DFT results

trigonal MgO2Zn (space group P3m1), neutral Mg antisite on the Zn site, 36-atom cell, from the pure elements by r²SCAN+D3(BJ) -> defect formation enthalpy ΔHf -2.52 eV
hexagonal Ge3N8Si3 (space group P-6), neutral N vacancy defect (next to 3 Ge), 28-atom cell, from the pure elements by SevenNet-l3i5 (machine-learned potential) -> defect formation enthalpy ΔHf 1.67 eV
monoclinic cobalt(II) metavanadate (space group C2/m), neutral F interstitial defect, 27-atom cell, from the pure elements by PBEsol (remark: doubtful) -> defect formation enthalpy ΔHf -1.47 eV
rhombohedral Co3PdSi4 (space group R3), neutral Co antisite on the Pd site, 32-atom cell, from the pure elements by r²SCAN (remark: doubtful: it includes the strain energy of another functional's geometry) -> defect formation enthalpy ΔHf -0.95 eV